compound  system  theory  remark  C_Q (e²qQ/h) of ⁶⁷Zn [MHz]
a-InGaZnO4  Zn atom (bonded to 5 O; 3.75 Å from the defect) at interstitial H (charge -1; as a hydroxyl; nearest metals Zn at 2.3 Å, Zn at 2.5 Å, Ga at 2.6 Å, Zn at 2.6 Å and Ga at 2.7 Å)  LAK on r²SCAN geometries  such values missed their lab check; a learned potential made the glass; metals trap two of the electrons, and in HSE06 such forms are almost never as stable as charge +1  -15.4